The reaction O-H* + Ru(dmbd)(CO)3 → O-Ru(CO)3(dmbd·H)* (Ru(dmbd)(CO)3 = tricarbonyl(2,3-dimethylbutadiene)ruthenium) at a full inhibitor layer of trimethoxy(propyl)silane (bound by Si(nPr)(OMe)3 + H* → SiC5H13O2* + CH4O; 2.8 per nm²), less one molecule per cell, on amorphous SiO2 with 4.1 OH per 100 Å² of surface (1.45 nm² supercell, gas pressure 10 Pa) was studied in transition-state theory on r2SCAN+rVV10 (remark: not checked against measurements; an unconfirmed saddle; one patch of a glass that a learned potential made; the slab has a lower form; with estimated vibrations), where its log10 of the forward prefactor in s⁻¹ at 250 °C, with the adsorbed state as the initial state equals 11.1 and its base-10 logarithm of the unimolecular rate constant from the adsorbed state in s⁻¹ at 250 °C equals -8.4.

Within a collision-limit estimate on CCSD(T)//PBE0-D3(BJ), the gas-phase reaction Mo(NMe2)4 → Mo(NMe2)3 + NMe2 (remark: not checked against measurements) is found to have a maximum possible log10 k∞ at 200 °C, k∞ in s⁻¹ of -12.1, a maximum possible log10 k∞ at 300 °C, k∞ in s⁻¹ of -6.4 and a maximum possible log10 k∞ at 400 °C, k∞ in s⁻¹ of -2.4.

A Zn atom (bonded to 4 O and 1 H; to 4 O without the defect; 2.15 Å from the defect) at an O vacancy holding one H (charge -1; as H on metal; the missing O was bonded to 3 In; nearest metals In at 1.6 Å, In at 1.9 Å, In at 2.1 Å, Zn at 3.0 Å and Zn at 3.3 Å) in amorphous InGaZnO4 of low density (4.75 g/cm³) was studied in LAK on r2SCAN geometries (remark: such values missed their lab check; a learned potential made the glass; it may ionize in a larger cell; metals trap two of the electrons, and in HSE06 such forms are almost never as stable as charge +1), where its ⁶⁷Zn C_Q equals -18.1 MHz.

Within rev-vdW-DF2, CH3CH2CH2CH2 on Ir(111) is found to have a smallest bond length between C of the adsorbate and Ir of the surface of 2.14 Å, an adsorbate C–C bond length of 1.52 Å and a carbon–hydrogen bond length in the adsorbate of 1.14 Å.

an unsupported 8-cation-layer (001) slab cleaved from ferroelectric o-HfO2 (Pca21) (polar c axis, in-plane lattice parameters relaxed, as-cut surface areas, clean surfaces, faces labeled by the as-cut polarization) was studied in r2SCAN+rVV10 (remark: not checked against measurements; the film left that phase as it relaxed, and what it became depends on the search), where its mean cation–O bond length for 2-coordinate O on the positively polarized surface equals 2.00 Å, its ⟨q_Bader⟩ of O_2c at the positive polar surface equals -1.26 e, its mean cation–O bond length for 3-coordinate O on the positively polarized surface equals 2.05 Å, its ⟨q_Bader⟩ of O_3c at the positive polar surface equals -1.29 e, its mean cation–O bond length for 4-coordinate O on the positively polarized surface equals 2.22 Å and its ⟨q_Bader⟩ of O_4c at the positive polar surface equals -1.37 e.

An oxygen interstitial (O_{i}) in sapphire (Al2O3) (charge +2, spin 1, about C1 symmetry, nucleus: Al with 6 O at 1.77 to 1.94 Å, 1.87 Å from the atom with the most spin) was studied in DD-PBE0 on HSE06 geometries (remark: a lower, rearranged state exists; the ground state is unsure), where its net spin within the atom's Voronoi cell equals -0.002 electrons.

Within r2SCAN + spin-orbit coupling + Boltzmann transport with a constant mean free path, LaRhGe3 (I4mm) (r²SCAN geometry) (remark: not checked against measurements) is found to have a relative resistivity change in a transverse magnetic field (orbital effect, averaged over three axes, B times mean free path of 100 T nm) of 1.2 %, a relative resistivity change in a transverse magnetic field (orbital effect, averaged over three axes, B times mean free path of 1000 T nm) of 34 %, a relative resistivity change from orbital motion in a longitudinal magnetic field, averaged over three axes at Bℓ = 100 T nm of 0.59 % and a relative resistivity change from orbital motion in a longitudinal magnetic field, averaged over three axes at Bℓ = 1000 T nm of 13 %.

Within DFT (r2SCAN), a gallium–nitrogen divacancy (V_{Ga}–V_{N}) in GaN (total magnetic moment 1 μB for q = +1 and 0 μB for q = 0) (remark: such energies were too low in their lab check) is found to have a vertical emission energy for radiative electron capture at charge state +1 of 1.10 eV, a vertical photoionization energy for electron emission from charge state 0 of 1.95 eV, an E_em^vert (h⁺ capture, initial q = 0) of 0.41 eV and an E_opt (vertical), hole photoionization to the valence band from charge +1 of 1.26 eV.

Within rev-vdW-DF2, SiH4 on Cl-precovered Mo(110) (8.9 Cl/nm²) (surface cell area 1.12 nm²) (remark: this method missed its lab check on clean surfaces; an adsorbed state may be short-lived; it may split as it lands) is found to have a chemisorption or physisorption energy (negative if bound) of -0.18 eV.

the Σ83 (735)[11-2] symmetric tilt grain boundary in rock-salt MgO was studied in DFT-PBEsol (remark: not checked against measurements), where its separation work equals 2.28 J/m2.

Within transition-state theory on optB88-vdW//r2SCAN+rVV10, tetrakis(dimethylamido)hafnium adsorbed on a full inhibitor layer of 1,3-dimethylimidazol-2-ylidene (bound by IMe → C5H7N2* + ½ H2; 3.4 per nm²), less one molecule per cell, on W (110), bare (1.48 nm² supercell, gas pressure 10 Pa) (remark: not checked against measurements; with estimated vibrations) is found to have a log10 of the equilibrium fractional coverage of the molecular (non-dissociated) precursor state at 250 °C, ignoring its reactions of -4.8.

Within LAK with a full core hole on r2SCAN geometries, an O atom (of a hydroxyl; neighbours Zn at 1.96 Å (which has 4 O), In at 2.13 Å (5 O); H at 0.979 Å; 0.98 Å from the defect) at interstitial H (charge +1; as a hydroxyl; nearest metals Zn at 2.3 Å, In at 2.5 Å, Zn at 2.6 Å, In at 2.7 Å and Zn at 3.2 Å) in amorphous InGaZnO_x (In/Ga/Zn molar ratio 1/1/2) (remark: such values missed their lab check; a learned potential made the glass) is found to have an O K-edge XAS onset shift vs. the same atom in the defect-free structure of 2.17 eV and a shift in the center of gravity of the O K-edge absorption relative to the same atom without the defect of 1.14 eV.

a single Rh adatom on Rh(111) with Mg in a quarter of its top layer was studied in r2SCAN+rVV10 (remark: this method missed its lab check on metal adatoms; the slab's magnetism may be an artefact; the added element's arrangement is assumed), where its ΔE_ads from the free atom (negative = exothermic) equals -4.611 eV.

interstitial B at the Σ9 (221)[1-10] symmetric tilt grain boundary in fluorite CoSi2 (solute coverage 0.79 atoms/nm²) was studied in RPBE (remark: not checked against measurements), where its E_seg at the most stable site vs. the same site type in bulk CoSi2 (negative if bound) equals -1.31 eV.

Within CCSD(T)//ωB97X-D3(BJ), the reaction RhH(CO)2(g) → RhH(CO)(g) + CO(g) (remark: not checked against measurements) is found to have a bond dissociation energy (BDE) at 0 K of 1.58 eV.

the reaction Al(MeCp)Cl* → AlCl* + (MeCp)* on Al/Sc-terminated Al3Sc(111) was studied in r2SCAN+rVV10//rev-vdW-DF2 (remark: the same calculation in rev-vdW-DF2 missed its lab check; the saddle is mainly another motion than the bond's breaking), where its forward activation barrier from the adsorbed reactant equals 0.27 eV.